compound; symmetry; case; theory; remark; result
AgBr6Ca2Li; R3; ε_[1-100] = +4.5%, uniaxial; r2SCAN; -; "energy relative to the unstrained cell 4.086 meV/atom; uniaxial stress, positive in tension 0.996 GPa"
Mg4PbPt2SnSr2; Amm2; -; r2SCAN+SOC; -; formation energy -0.63 eV/atom
SrRu2S4O2; C2; -; MACE-MPA-0 (machine-learned potential); doubtful: it relaxed to a cell whose proportions differ from the given one's by over 8%; volume 19.2 Å³/atom
Ag2Al2SeS3; C2; -; HSE06; -; "density 4.160 g/cm³; mean distance to the nearest neighbour 2.354 Å; lattice constant a 11.96 Å; lattice constant b 5.769 Å; lattice constant c 5.851 Å; β of the conventional cell 118.4 °"